First-principles data

Crystal; Symmetry; System; Theory; Remark; Result
LuPd4In; F-43m; on the lattice of LuCu4In; DFT (PBEsol); without LO-TO splitting; ω_max(Γ) 419 1/cm
AgLuBa2O4; P4/mmm; -; HSE06 hybrid DFT; doubtful: two programs disagree under PBEsol; frequency of the lowest Γ-point optical mode (negative values denote imaginary frequencies) 11.28 1/cm
Ag2HfSe3; Imm2; -; r2SCAN meta-GGA; -; atomic volume 27.5 Å^3/atom
ScLuO3; P21/m; -; r2SCAN+rVV10; -; conduction-band effective mass 1.21 m_0
ZnNiRhCa2; Cm; -; r2SCAN meta-GGA; -; "cell parameter a 6.804 Å; cell length b 8.705 Å; length of lattice vector c 4.120 Å; density 5.245 g cm⁻³; mean nearest-neighbor separation 2.681 Å; average distance between Ni and its 10 nearest neighbours 2.832 Å"
Sn5GeSi3C3; Cm; -; DFT (PBEsol); doubtful: it relaxed to a cell whose proportions differ from the given one's by over 8%; atomic volume 20.3 Å^3/atom
NbMn4Mg; F-43m; -; MACE-MPA-0 (machine-learned potential); -; atomic volume 13.3 Å^3/atom
Zr2CaSrO6; Pmc21; -; Hartree-Fock; -; calculated min. direct gap 14.36 eV
P8Se3S; Cm; -; vdW-DF3-opt2; doubtful: the gap is so narrow that the bands may be inverted; mh* (harmonic average over directions) 0.311 m_0
Ta4SbC2As; P-6m2; -; DFT (PBEsol); -; "frequency of the lowest Γ-point optical mode (negative values denote imaginary frequencies) 72.15 1/cm; ab-plane electron-phonon resistivity at 300 K 28.84 micro-ohm cm; c-axis ρe-ph at 300 K 29.37 micro-ohm cm; electron-phonon coupling constant λ 0.534; electron mean free path at 300 K 5.484 nm"
HgCd2ZnS4; P-42m; -; HSE06 hybrid DFT; -; "cell parameter a 5.779 Å; length of lattice vector c 5.772 Å; density 5.333 g cm⁻³; mean nearest-neighbor separation 2.438 Å"
KSbF6; R-3; -; r2SCAN meta-GGA; -; calculated min. direct gap 6.178 eV
NaRuF6; R-3; +1% biaxial strain in the (0001) plane; DFT (PBEsol); doubtful: two programs disagree under PBEsol; frequency of the lowest Γ-point optical mode (negative values denote imaginary frequencies) 37.89 1/cm
Ga3AlSr2S4Se4; Pm; -; PET-OMat-S (machine-learned potential); -; "vt (polycrystal) 2.212 km s⁻¹; elastic Debye temperature θD 246.2 K"
RuIrW2; P4/mmm; -; PET-OMat-S (machine-learned potential); -; "elastic constant C44 187.5 GPa; ν_VRH 0.291; speed of sound (longitudinal, polycrystalline) 5.356 km s⁻¹; vt (polycrystal) 2.906 km s⁻¹; elastic Debye temperature θD 390.6 K"
Ta6CN5; P-6m2; -; r2SCAN+SOC; -; near-Fermi-level density of states (DOS, window half-width ≈ 0.4 eV) 0.257 states/eV per atom